At the r²SCAN+rVV10 level, the (101) surface of AgCd2AlSe4 in I-42m, no. 121 shows a valence band maximum below the vacuum level of 5.81 eV.